HSE06 ΔSCF on r²SCAN geometries run on a-InGaZnO₄ (cooling rate 270 K/ps), Ga atom (neighbours O at 1.81, 1.87, 1.89 and 1.90 Å; nearest metal Ga at 2.97 Å; 2.11 Å from the defect) at an O vacancy (charge +2; the missing O was bonded to 2 In and 1 Ga; nearest metals Ga at 2.1 Å, In at 2.4 Å, In at 2.8 Å, Ga at 3.5 Å and In at 3.8 Å) (remark: not checked against measurements; a learned potential made the glass; includes a lasting rearrangement of the glass; without the cell's charged background, about 0.2 eV higher per unit of positive charge) finished: XPS chemical shift ΔEb of the Ga 2p level relative to its mean in the defect-free film = 0.68 eV
LAK ΔSCF on r²SCAN geometries run on amorphous In-Ga oxide (In:Ga = 1:5), Ga atom (neighbours O at 1.88, 1.88 and 1.90 Å; H at 1.53 Å; nearest metal Ga at 2.93 Å; 1.53 Å from the defect) at interstitial H (charge -1; as H on metal; nearest metals Ga at 1.5 Å, Ga at 2.8 Å, Ga at 3.1 Å, Ga at 3.3 Å and In at 3.4 Å) (remark: not checked against measurements; a learned potential made the glass; usually not the lowest form at this charge; without the cell's charged background, about 0.2 eV higher per unit of positive charge) finished: XPS chemical shift ΔEb of the Ga 2p level relative to its mean in the defect-free film = -0.65 eV
r²SCAN ΔSCF run on zinc-blende GaAs in F-43m, vacancy of As next to a vacancy of Ga, charge -2, atom: Ga with 3 As at 2.51 to 2.63 Å and 1 Ga at 2.92 Å, 2.0 Å from the defect (remark: such values missed their lab check, which had only other elements; one k-point can split like atoms by about 0.3 eV) finished: Ga 2p XPS chemical shift relative to the defect-free host = -0.56 eV, initial-state component of the gallium 2p XPS chemical shift, referenced to the defect-free host = -0.45 eV, screening contribution to the Ga 2p binding-energy shift with respect to the pristine crystal = -0.11 eV
HSE06 ΔSCF on r²SCAN geometries run on a-Ga₂O₃, Ga atom (with a share of the trapped electrons; neighbours O at 1.87, 1.90 and 1.94 Å; nearest metal Ga at 2.39 Å; 4.55 Å from the defect) at interstitial H (charge -1; as a hydroxyl; nearest metals Ga at 2.5 Å, Ga at 2.5 Å, Ga at 2.8 Å, Ga at 3.0 Å and Ga at 3.0 Å) (remark: not checked against measurements; a learned potential made the glass; metals trap two of the electrons, and in HSE06 such forms are almost never as stable as charge +1; includes a lasting rearrangement of the glass; without the cell's charged background, about 0.2 eV higher per unit of positive charge) finished: XPS chemical shift ΔEb of the Ga 2p level relative to its mean in the defect-free film = -0.32 eV
LAK ΔSCF on r²SCAN geometries run on a-In–Ga–Zn–O with cation ratio In:Ga:Zn = 1:3:2, nearest metal to an H on metal at interstitial H (charge -1) (remark: not checked against measurements; a learned potential made the glass; without the cell's charged background, about 0.2 eV higher per unit of positive charge; some sites include a lasting rearrangement of the glass; most sites probably have a lower form) finished: Ga 2p binding energy minus its mean value in the defect-free film (averaged over 6 Ga sites) = -0.30 eV, minimum Ga 2p core-level binding-energy shift over 6 Ga sites (relative to the Ga mean in the defect-free film) = -0.74 eV, Ga 2p core-level binding energy shift relative to the Ga average in the defect-free film (maximum over 6 sites where the atom is Ga) = 0.08 eV, Ga 2p core-level binding energy shift relative to the Ga average in the defect-free film, averaged over the 3 sites bonded to 3 O and 1 H = -0.39 eV, Ga 2p core-level binding energy shift relative to the Ga average in the defect-free film, averaged over the 3 sites bonded to 4 O and 1 H = -0.21 eV, In 3d binding energy minus its mean value in the defect-free film (averaged over 4 In sites) = -0.09 eV
PBEsol ΔSCF on HSE06 geometries run on amorphous InGaZnO₄ capped with amorphous SiO₂, Ga atom (bonded to 5 O at 1.86 to 2.12 Å; 5.2 Å into the amorphous InGaZnO4 from the interface) in a stack (remark: atoms' shifts narrowly missed their lab check; one small model of the interface) finished: ΔBE(Ga 2p) vs. the amorphous InGaZnO₄ interior mean = 0.02 eV, initial-state shift ΔEB of the Ga 2p level relative to its mean in the interior of the amorphous InGaZnO₄ = 0.00 eV, Ga 2p binding-energy shift due to final-state effects (reference: average line inside the amorphous InGaZnO₄ film) = 0.02 eV
r²SCAN ΔSCF on HSE06 geometries run on In₀.₅Ga₀.₅As(110)–Al₂O₃ interface structure, Ga atom (bonded to 3 As at 2.43 to 2.46 Å; 1.1 Å into the In0.5Ga0.5As from the interface) in a stack (remark: atoms' shifts narrowly missed their lab check; one small model of the interface; the alloy is an ordered stand-in) finished: ΔBE(Ga 2p) vs. the In₀.₅Ga₀.₅As interior mean = 0.30 eV
PBEsol ΔSCF on HSE06 geometries run on amorphous Al2O3 on amorphous InGa3Zn2O8, Ga atom (bonded to 5 O at 1.94 to 2.06 Å; 0.7 Å into the amorphous Al2O3 from the interface) in a stack (remark: atoms' shifts narrowly missed their lab check; one small model of the interface; includes this model's interface dipole) finished: ΔBE(Ga 2p) vs. the amorphous InGa₃Zn₂O₈ interior mean = 0.38 eV, initial-state shift ΔEB of the Ga 2p level relative to its mean in the interior of the amorphous InGa₃Zn₂O₈ = 0.20 eV, Ga 2p binding-energy shift due to final-state effects (reference: average line inside the amorphous InGa₃Zn₂O₈ film) = 0.18 eV